Calculations on a neutral Co-on-Mn antisite in MnRhCoZn (F-43m) (32-atom cell, from the pure elements) with PBEsol yield an E_form of 0.45 eV.

With PBEsol, we obtain for neutral Sc_{Al} in Sc9HfAl2 (No. 123) (24-atom supercell, referenced to the pure elements) an E_form of 1.56 eV.

Calculations on neutral Zr_{Hf} in HfZrTi2Si8 (No. 25) (48-atom supercell, referenced to the pure elements) with r2SCAN+SOC (remark: doubtful: it includes the strain energy of another functional's geometry) yield an E_form of -0.28 eV.

Calculations on neutral v_{Zr} (11-fold site) in Zr6SnBi2 (No. 157) (27-atom supercell, referenced to the pure elements) with HSE06 (remark: doubtful: it includes the strain energy of another functional's geometry) yield an E_form of 2.15 eV.

With PET-OMat-S (machine-learned potential), we obtain for neutral In_{Ga} (site 1 of 3) in In4Ga3AlAs8 (No. 6) (32-atom supercell, referenced to the pure elements) an E_form of 0.24 eV.

Calculations on neutral v_{Y} (site 1 of 2) in Y6GaTe5 (No. 12) (36-atom supercell, referenced to the pure elements) with PBEsol yield an E_form of 1.81 eV.

Calculations on a neutral Sb vacancy in Au5AgSb (P4/mmm) (28-atom cell, from the pure elements) with HSE06 (remark: doubtful: it includes the strain energy of another functional's geometry) yield an E_form of 0.87 eV.

Calculations on neutral Mg_{Sr} (site 3 of 5) in Sr14CaMg (No. 123) (32-atom supercell, referenced to the pure elements) with PET-OMat-S (machine-learned potential) yield an E_form of 0.09 eV.

With r²SCAN, we obtain for neutral Ir_{i} in La2VIr4Si3 (No. 115) (30-atom supercell, referenced to the pure elements) an E_form of 2.65 eV.

With PBEsol, we obtain for neutral W_{Pt} (site 1 of 2) in WMo5Ir4Pt2 (No. 25) (48-atom supercell, referenced to the pure elements) an E_form of 1.40 eV.

Calculations on a neutral Ba vacancy in Ba2Pd6BSb (C2/m) (30-atom cell, from the pure elements) with r2SCAN+SOC (remark: doubtful: it includes the strain energy of another functional's geometry) yield an E_form of 3.51 eV.

With rev-vdW-DF2, we obtain for neutral Hf_{Zr} in HfZrO2Se2 (No. 25) (24-atom supercell, referenced to the pure elements) (remark: doubtful: it includes the strain energy of another functional's geometry) an E_form of -0.36 eV.

With PBEsol, we obtain for a neutral As interstitial in Ga5As4Sb (I-4) (40-atom cell, from the pure elements) an E_form of 2.93 eV.

Calculations on a neutral Y vacancy in La3YGa4 (P4/mmm) (32-atom cell, from the pure elements) with vdW-DF2 (remark: doubtful: it includes the strain energy of another functional's geometry) yield an E_form of 1.78 eV.

Calculations on a neutral Se vacancy (site 4 of 6) in TaWMoSe6 (Cm) (27-atom cell, from the pure elements) with r²SCAN (remark: doubtful: it includes the strain energy of another functional's geometry) yield an E_form of 2.98 eV.

With r2SCAN+rVV10, we obtain for neutral H_{i} in Ca2MnSbO6 (No. 12) (40-atom supercell, referenced to the pure elements) (remark: not the ground state) an E_form of 3.42 eV.